Simulation summary

| Compound | System | Theory | Shortest bond length Ir-Ir [Å] | Longest bond length Ir-Ir [Å] | Bond length Ir-Zr (to the adsorbate) [Å] |
|---|---|---|---|---|---|
| adsorbate-free Ir(111) | surface Ir atom (bonded to 9 Ir, and to Zr of the adsorbate; level with the adsorbate-free surface's top heavy atom) beside intact adsorbed ZrCl4, adsorbed at an areal density of 0.98/nm² | r²SCAN+rVV10 | 2.65 | 2.84 | 2.52 |